compound; system; functional; total net spin on indium atoms [electrons]; total net spin on nickel atoms [electrons]; total net spin on oxygen atoms [electrons]
bixbyite In2O3; Ni incorporated on the In sublattice, q = -1, S = 1, 6-coordinate In site, mean In–O distance 2.18 Å, near-S6 symmetry; PBEsol on HSE06 geometries; -0.05; 1.64; 0.42